Calculated properties

r²SCAN+rVV10 gives MeSH adsorbed on TiN(111), with a full layer of O in the places of the next N, and H on one O in three (coverage 1.08 per nm², intact) (remark: an idealized termination) a shortest H-bond distance r(H···S), surface O-H donor of 2.15 Å, a maximum change in S–H bond length upon adsorption of 0.008 Å, a maximum change in S–C bond length upon adsorption of 0.005 Å and a maximum change in C–H bond length upon adsorption of 0.002 Å. r²SCAN+rVV10 predicts that NH3 on GaN(10-10) capped by one F per surface Ga and one H per surface N (molecular adsorbate, areal density 1.01 nm⁻²) has a shortest hydrogen bond donated by surface N-H groups, H···N distance of 1.86 Å and a maximum change in N–H bond length upon adsorption of 0.003 Å. r²SCAN+rVV10 gives SiPh(OMe)3 adsorbed on amorphous SiO2 with 2.1 OSiMe3 and 2.1 OH per nm² (coverage 0.69 per nm², intact) (remark: distant slab atoms move, so it may depend on the cell's size; one small patch, and a learned potential made the glass; the surface is metastable, as it has a lower form) a shortest hydrogen bond donated by surface O-H groups, H···O distance of 1.70 Å, a maximum change in Si–O bond length upon adsorption of 0.030 Å and a maximum change in C–O bond length upon adsorption of 0.017 Å. r²SCAN+rVV10 gives HfCp(NMe2)3 adsorbed on hydroxylated rutile SnO2(110), with 4.7 terminal OH and 4.7 bridging OH per nm² (coverage 0.78 per nm², intact) (remark: the gap nearly closes, so it's sensitive to the cell and method; at best metastable, as a reacted form is lower in r2SCAN+rVV10) a shortest H-bond distance r(H···N), surface O-H donor of 2.02 Å, a maximum change in Hf–C bond length upon adsorption of -0.048 Å, a maximum change in Hf–N bond length upon adsorption of 0.032 Å and a maximum change in C–N bond length upon adsorption of 0.014 Å. r²SCAN+rVV10 gives HF adsorbed on hydroxylated MgO(111), with 13.1 bridging OH per nm² (molecular adsorbate, areal density 1.09 nm⁻²) (remark: at best metastable, as a reacted form is lower in r2SCAN+rVV10) a shortest hydrogen bond donated by the adsorbate's F-H group, H···O distance of 1.39 Å and a maximum change in F–H bond length upon adsorption of 0.104 Å. r²SCAN+rVV10 predicts that SiH2(NHtBu)2 adsorbed on Si(100)-(2×1), with one F on each dimer atom (molecular adsorbate, areal density 0.42 nm⁻²) has a shortest hydrogen bond donated by the adsorbate's N-H group, H···F distance of 2.06 Å, a maximum change in Si–H bond length upon adsorption of 0.037 Å and a maximum change in Si–N bond length upon adsorption of -0.018 Å. r²SCAN+rVV10 gives HNMe2 adsorbed on β-Si3N4(0001) with 6.0 NH2 and 6.0 NH per nm² (coverage 0.67 per nm², intact) a shortest hydrogen bond donated by surface N-H groups, H···N distance of 2.08 Å. r²SCAN+rVV10 gives HNEtMe adsorbed on hydroxylated α-Al2O3(0001), with 15.3 bridging OH per nm² (coverage 0.73 per nm², intact) a shortest H-bond distance r(H···N), surface O-H donor of 1.99 Å. r²SCAN+rVV10 gives acetic acid adsorbed on a free monolayer of MoS2, with one top S in 16 missing (molecular adsorbate, areal density 0.72 nm⁻²) a shortest hydrogen bond donated by the adsorbate's O-H group, H···S distance of 2.61 Å, a maximum change in C–O bond length upon adsorption of -0.009 Å, a maximum change in O–H bond length upon adsorption of 0.004 Å and a maximum change in C–H bond length upon adsorption of 0.001 Å. r²SCAN+rVV10 predicts that acetic acid adsorbed on hydroxylated anatase TiO2(001), with 4.7 terminal OH per nm² (molecular adsorbate, areal density 0.78 nm⁻²) (remark: the real surface's reconstruction is left out) has a shortest H···O hydrogen-bond distance in O-H···O, adsorbate as donor of 1.60 Å, a maximum change in O–H bond length upon adsorption of 0.044 Å, a maximum change in C–O bond length upon adsorption of -0.021 Å and a largest Δd(C-C) on adsorption of -0.004 Å. r²SCAN+rVV10 gives O3 on θ-TaN(0001) capped by one full layer of NH standing in for the next N layer (molecular adsorbate, areal density 1.12 nm⁻²) (remark: an idealized termination; at best metastable, as a reacted form is lower in r2SCAN+rVV10) a shortest H-bond distance r(H···O), surface N-H donor of 1.63 Å and a largest Δd(O-O) on adsorption of 0.070 Å. r²SCAN+rVV10 gives MeOH adsorbed on a free monolayer of h-BN (coverage 0.74 per nm², intact) a shortest hydrogen bond donated by the adsorbate's O-H group, H···N distance of 2.32 Å, a maximum change in C–O bond length upon adsorption of -0.002 Å, a maximum change in C–H bond length upon adsorption of 0.002 Å and a maximum change in O–H bond length upon adsorption of 0.002 Å. r²SCAN+rVV10 predicts that HNMe2 adsorbed on AlN(0001), with NH2 on three in four of the top Al atoms and NH3 on the rest (molecular adsorbate, areal density 1.00 nm⁻²) (remark: the slab has an unscreened polarization field) has a shortest hydrogen bond donated by surface N-H groups, H···N distance of 2.27 Å. r²SCAN+rVV10 predicts that EtOH adsorbed on hydroxylated wurtzite ZnO(10-10), with 3.0 terminal OH, 3.0 bridging OH and 3.0 H2O per nm² (molecular adsorbate, areal density 0.75 nm⁻²) has a shortest H···O hydrogen-bond distance in O-H···O, adsorbate as donor of 1.59 Å and a maximum change in O–H bond length upon adsorption of 0.050 Å. r²SCAN+rVV10 gives HfCp2Cl2 adsorbed on amorphous Si2N2O with 1.7 NH2, 3.4 OH and 3.4 NH per nm² (molecular adsorbate, areal density 0.85 nm⁻²) (remark: one small patch, and a learned potential made the glass; the surface is metastable, as it has a lower form) a shortest H-bond distance r(H···Cl), surface N-H donor of 2.44 Å, a maximum change in Hf–C bond length upon adsorption of 0.022 Å, a maximum change in Hf–Cl bond length upon adsorption of 0.015 Å and a largest Δd(C-C) on adsorption of 0.012 Å. r²SCAN+rVV10 gives tricarbonyl(2,3-dimethylbutadiene)ruthenium adsorbed on amorphous HfO2 with 6.7 OH per nm² (molecular adsorbate, areal density 0.84 nm⁻²) (remark: one small patch, and a learned potential made the glass) a shortest hydrogen bond donated by surface O-H groups, H···O distance of 2.00 Å and a maximum change in Ru–C bond length upon adsorption of -0.014 Å. r²SCAN+rVV10 gives HF/hydroxylated β-Ga2O3(010) with terminal and bridging OH coverages of 5.8 and 5.8 nm⁻² respectively (molecular adsorbate, areal density 0.73 nm⁻²) (remark: at best metastable, as a reacted form is lower in r2SCAN+rVV10) a shortest hydrogen bond donated by the adsorbate's F-H group, H···O distance of 1.27 Å and a maximum change in F–H bond length upon adsorption of 0.157 Å. r²SCAN+rVV10 predicts that HF adsorbed on zinc-blende ZnS(110), with one H2S for each top Zn, a third of them split into SH and H (molecular adsorbate, areal density 0.82 nm⁻²) (remark: the surface is metastable, as it has a lower form) has a shortest H-bond distance r(H···F), surface S-H donor of 1.86 Å and a maximum change in F–H bond length upon adsorption of 0.049 Å.